Q: What does PET-OMat-S (machine-learned potential) give for Ti6HfN7 (No. 139)?
A: The formation energy per atom is -1.77 eV/atom.